Computed values

Task: estimate the r²SCANh result for Y12O12(CN2)4TeSe [P2/m].
Answer: calculated band gap 2.24 eV

Q: What does DD-r²SCANH with spin-orbit coupling give for Be2Sn3Se3S3Br4 [P2/m]?
A: The calculated band gap is 2.31 eV.